Computed values

Calculations on an ordered monolayer of the alkyne C12H5F17 (R-C≡CH → RCC* + ½ H2, R = 1H,1H,2H,2H-perfluorodecyl) on bare Cu(111) substrate (molecular coverage 2.6 nm⁻², 1 per periodic cell) with rev-vdW-DF2 (remark: this kind of calculation missed its lab check) yield a film thickness from the topmost atom of the uncoated substrate to the topmost atom of the monolayer, ignoring hydrogen of 11.7 Å.

Calculations on an ordered monolayer of the sulfonic acid C8H18O3S (R-SO3H → RSO3* + H*, R = octyl, H* on a surface anion) on bare α-Al2O3(0001) (5.11 molecules per nm², 1 per cell) with rev-vdW-DF2 (remark: this kind of calculation missed its lab check) yield a film thickness from the topmost atom of the uncoated substrate to the topmost atom of the monolayer, ignoring hydrogen of 11.7 Å.

Calculations on an ordered monolayer of the alkyne C8H6 (R-C≡CH → RCC* + ½ H2, R = phenyl) on bare Ru(0001) substrate (molecular coverage 3.97 nm⁻², 2 per periodic cell) with rev-vdW-DF2 (remark: this kind of calculation missed its lab check) yield a film thickness from the topmost atom of the uncoated substrate to the topmost atom of the monolayer, ignoring hydrogen of 5.7 Å.

Calculations on an ordered monolayer of the carboxylic acid C12H24O3 (R-COOH → RCOO* + ½ H2, R = 11-hydroxyundecyl) on bare W(110) (4.04 molecules per nm², 2 per cell) with rev-vdW-DF2 (remark: this kind of calculation missed its lab check) yield a film thickness from the topmost atom of the uncoated substrate to the topmost atom of the monolayer, ignoring hydrogen of 13.0 Å.